First-principles data

Formula & System & Functional & Remark & Result \\
\hline
an isolated pair of neutral Li and W atoms & lowest electronic state found, relative to the separate atoms & scalar-relativistic LDA & not checked against measurements; lacks spin-orbit coupling, which matters here & interaction energy at a separation of 1.3 Å 6.932 eV; interaction energy at a separation of 1.4 Å 4.671 eV; interaction energy at a separation of 1.5 Å 3.304 eV; interaction energy at a separation of 1.6 Å 2.190 eV; interaction energy at a separation of 1.8 Å 0.129 eV; interaction energy at a separation of 2 Å -1.043 eV \\
an isolated pair of neutral Cr and Re atoms & lowest electronic state found, relative to the separate atoms & scalar-relativistic CCSD(T) & not checked against measurements; lacks spin-orbit coupling, which matters here; less sure, as one determinant describes the pair poorly & interaction energy at a separation of 1.6 Å 2.122 eV \\
Tc–La pair (neutral atoms, isolated) & lowest electronic state found, relative to the separate atoms & scalar-relativistic CCSD(T) & not checked against measurements & interaction energy at a separation of 1.5 Å 19.19 eV; interaction energy at a separation of 1.6 Å 9.437 eV; interaction energy at a separation of 1.8 Å -0.080 eV; interaction energy at a separation of 2 Å -2.833 eV \\
Kr–Mo pair (neutral atoms, isolated) & lowest electronic state found, relative to the separate atoms & scalar-relativistic Hartree-Fock & not checked against measurements & interaction energy at a separation of 3.5 Å 0.146 eV \\